First-principles data

half-Heusler TaFeSb by PET-OMat-S (machine-learned potential) -> bulk modulus K 175 GPa
Ti2TaCo6Al3 [Pmm2] by MACE-MPA-0 (machine-learned potential) -> bulk modulus K 176 GPa